Crystal; Symmetry; System; Method; Remark; Surface energy γ [J/m^2]
(11-20)-oriented NiPdIr2 surface; R-3m, no. 166; thickness t = 4.0 Å; r2SCAN; -; 2.58
BaSi2; P4332; (001) surface, 15.0 Å film; r2SCAN+SOC; doubtful: it includes the strain energy of another functional's geometry; 0.79
In3Ga2As3Sb2; Imm2; (010) surface, 6.5 Å film; r2SCAN; -; 0.57
YNi2Sb2; P4/nmm; (100) surface, 6.5 Å film; r2SCAN; -; 0.85
(1 1 0)-oriented In2AuSc3 surface; P4/mmm, no. 123; thickness t = 9.4 Å; PET-MAD-S 1.6 (machine-learned potential); -; 1.12
(11-20)-oriented SrBaNCl surface; R3m, no. 160; thickness t = 7.9 Å; HSE06; -; 0.50
(1 1 0)-oriented CuAg7 surface; P4/mmm, no. 123; thickness t = 10.1 Å; r2SCAN; -; 1.03
(1 0 0)-oriented CuEuOSe surface; P4/nmm, no. 129; thickness t = 5.9 Å; HSE06; doubtful: it includes the strain energy of another functional's geometry; 0.89
(0 0 1)-oriented CuRh6Mg5 surface; Immm, no. 71; thickness t = 13.0 Å; HSE06; doubtful: it includes the strain energy of another functional's geometry; 1.76
(0 0 1)-oriented Zr6N2O surface; Pnnm, no. 58; thickness t = 19.5 Å; vdW-DF2; doubtful: it includes the strain energy of another functional's geometry; 1.87
(1 0 0)-oriented Cd3Mg2Te5 surface; I-4m2, no. 119; thickness t = 4.6 Å; r2SCAN; -; 0.27
(1 0 0)-oriented AlCu2Zr5 surface; I4/mmm, no. 139; thickness t = 8.6 Å; HSEsol; doubtful: it includes the strain energy of another functional's geometry; 1.81